## Ca3CuOsO6 (R-3c)
r2SCAN+U results
largest site-resolved magnetic moment: 1.30 μ_B
volume magnetization μ0M: 0.00 T
energy of the lowest non-ferromagnetic order relative to the ferromagnetic state: -28 meV per magnetic atom